Computed values

## monolayer of MoS$_{2}$ with S replaced by F at 1.4 per nm², recoil ejection of Mo from the surface, kick along the outward normal to Mo, 5 Mo-S and 1 Mo-F bonds to the surface, 1.58 Å below the highest atom, 1.40 nm² cell at 0 K, one trajectory at 17.59 eV recoil
r2SCAN molecular dynamics results
height gained by the molybdenum atom after 9.12 fs: 0.52 Å
height gained by the molybdenum atom after 20.53 fs: 1.05 Å
height gained by the molybdenum atom after 34.86 fs: 1.58 Å
height gained by the molybdenum atom after 47.66 fs: 2.03 Å
height gained by the molybdenum atom after 63.47 fs: 2.57 Å
height gained by the molybdenum atom after 77.3 fs: 3.01 Å